Computed values

* α-germanium, Cu on a lattice site, at the measured lattice, charge -2, spin 1/2, about Cs symmetry, nucleus: Ge with 1 Cu at 2.35 Å and 3 Ge at 2.44 to 2.46 Å, with the most spin: r2SCAN on HSE06 geometries (remark: probably depends on the cell's size; sensitive to the k-mesh; the isotropic part lacks core polarization) isotropic ⁷³Ge hyperfine coupling a -73.3 MHz, axial ⁷³Ge hyperfine coupling b (A∥ = a + 2b) -8.34 MHz